First-principles data

formula & space group & case & theory & remark & result \\
\hline
AlGa$_{3}$N$_{2}$As$_{2}$ & P3m1, No. 156 & - & r2SCAN & - & average DOS within approximately ±0.2 eV of the Fermi level 0.067 states/eV per atom \\
Na$_{2}$BrI & P4/mmm, No. 123 & - & SevenNet-l3i5 (machine-learned potential) & - & B$_{0}$ 17 GPa \\
Cu4InSn2Sb & Pmm2 & - & PET-OMat-S (machine-learned potential) & - & atomic volume 18.7 Å^3/atom \\
Ag$_{4}$Cl$_{2}$IBr & I$\bar{4}$, No. 82 & - & HSE06 & - & atomic volume 30.5 Å^3/atom \\
MgCd$_{5}$S$_{3}$Te$_{3}$ & Cm, No. 8 & - & AM05+U & - & electron band mass 0.10 m₀ \\
chalcopyrite-type CuPN$_{2}$ & - & - & HSE06 & - & atomic volume 9.6 Å^3/atom \\
C$_{4}$H$_{4}$O$_{2}$ & P2$_{1}$, No. 4 & at 1 GPa & PBEsol+D3(BJ) & - & calculated band gap 3.44 eV \\
Mn$_{2}$LaGeSi & I4mm, No. 107 & +1.5% biaxial strain in the (001) plane, other dimensions held & MS-PBEl & - & average DOS within approximately ±0.2 eV of the Fermi level 0.725 states/eV per atom; spin polarisation in the vicinity of the Fermi level -32.29 %; highest spin moment of any atom 3.524 Bohr magnetons \\
PbSr$_{3}$O$_{4}$ & Pm$\bar{3}$m, No. 221 & on the lattice of Sr3CaO4 & r2SCAN & - & G$_{Hill}$ 60.11 GPa; VRH Young's modulus 154.4 GPa; C11 235.5 GPa; C12 61.61 GPa; C44 46.77 GPa \\
La$_{5}$N$_{4}$As & Immm, No. 71 & - & r2SCAN & - & calculated band gap 0.00 eV \\
Sr$_{5}$Ge$_{3}$O$_{8}$ & I4mm, No. 107 & - & r2SCAN & - & optical absorption threshold at 10 per micron 2.482 eV; reflectance (589 nm) 21.39 %; n at 589 nm 2.717; extinction coefficient at 589 nm 0.092; n at 193 nm 1.977; extinction coefficient at 193 nm 1.054 \\
Ga$_{3}$AsSb$_{2}$ & Cm, No. 8 & - & HSE06 & - & average DOS within approximately ±0.2 eV of the Fermi level 0.317 states/eV per atom \\
MgSnO$_{3}$ (magnesium metastannate) & P4mm, No. 99 & - & rev-vdW-DF2 & doubtful & hole effective mass (harmonic mean over directions) 2.459 m₀ \\
HgZnRu$_{2}$Cr & Pmmn, No. 59 & - & PET-OMat-S (machine-learned potential) & - & enthalpy of formation 0.16 eV atom⁻¹ \\
AlZn$_{2}$NaSe$_{4}$ & Ama2, No. 40 & - & LDA & doubtful: it includes the strain energy of another functional's geometry & energy relative to the I$\bar{4}$2m ordering 55.06 meV atom⁻¹ \\
Co$_{2}$PtSc & P4/mmm, No. 123 & spins up-down-up-down & TM & - & calculated band gap 0.00 eV \\